Calculated properties

Task: estimate the DFT-HSE06 result for Nb on Hf's site next to Sc on Hf's site in monoclinic HfO2 in P21/c (in its lowest form at each charge) (remark: the supercell may bias an open shell's anisotropy; not checked against measurements).
Answer: formation energy change ΔE_form at the VBM for defect charge -1 and a -1.5% hydrostatic change in cell volume -7 meV, formation energy change ΔE_form at the VBM for defect charge -1 and a +1.5% hydrostatic change in cell volume 26 meV, change in defect formation energy at -2% biaxial strain in the (001) plane for charge state -1, with the Fermi level at the VBM 6 meV, change in defect formation energy at +2% biaxial strain in the (001) plane for charge state -1, with the Fermi level at the VBM 7 meV, change in defect formation energy at -1% strain under uniaxial stress along [100], charge state -1, Fermi level at the VBM 31 meV and change in defect formation energy at +1% strain under uniaxial stress along [100], charge state -1, Fermi level at the VBM -29 meV

Task: estimate the DFT-HSE06 result for P on Si's site next to vanadium (V, which isn't a vacancy) on Si's site in 4H-SiC in P63mc (in its lowest form at each charge) (remark: not checked against measurements).
Answer: formation energy change ΔE_form at the VBM for defect charge +1 and a -1.5% hydrostatic change in cell volume 22 meV, formation energy change ΔE_form at the VBM for defect charge +1 and a +1.5% hydrostatic change in cell volume -22 meV, change in defect formation energy at -2% biaxial strain in the (001) plane for charge state +1, with the Fermi level at the VBM 185 meV, change in defect formation energy at +2% biaxial strain in the (001) plane for charge state +1, with the Fermi level at the VBM -44 meV, formation enthalpy change of the defect in charge state +1 with uniaxial loading along [100] to -1% strain, preferred orientation, Fermi energy at the valence-band edge 74 meV and formation enthalpy change of the defect in charge state +1 with uniaxial loading along [100] to +1% strain, preferred orientation, Fermi energy at the valence-band edge -14 meV